{"formula": "Mo₆Ta₂Ti", "sg": "P-31m", "case": "Cr_Mo center, 1/18 substitution", "xc": "DFT (PBEsol)", "energy of substitution [eV]": 0.53}
{"formula": "La3Ru2Sn7", "sg": "P2/m", "case": "In substituting for Sn (site 3 of 4), 1 in 14", "xc": "DFT (PBEsol)", "energy of substitution [eV]": 0.45}